Compound; Symmetry; System; expt.; Method; Result
W; Im3̄m; (111) face, t_film = 6.4 Å; work function 4.4 eV (single crystal, (111) face, clean surface); PBE; work function 4.08 eV
Bi₄Sb₄S₆Te₅Se; Pm; -; -; rev-vdW-DF2; E_form -0.32 eV/atom
orthorhombic NiGe; Pnma; (010) surface, 3.5 Å film; -; PBE; work function 4.85 eV
rock salt TiN; Fm3̄m; (001) face, t_film = 10.6 Å; TiN (Fm-3m): work function 4.7 eV; PBEsol; work function 3.00 eV